| Formula | Case | Theory | Remark | Nuclear quadrupole coupling constant C_Q of ¹⁷O [MHz] | Asymmetry parameter of the nuclear quadrupole interaction |
|---|---|---|---|---|---|
| low-density a-InGaZnO4 model with ρ = 4.75 g·cm⁻³ | O atom (bonded to 3 In; 3.41 Å from the defect) at an O vacancy (charge +2; the missing O was bonded to 1 In, 1 Ga and 1 Zn; nearest metals Ga at 2.1 Å, In at 2.5 Å, Zn at 2.5 Å, In at 3.3 Å and Ga at 3.4 Å) | r²SCAN | such values missed their lab check; a learned potential made the glass | -4.41 | 0.86 |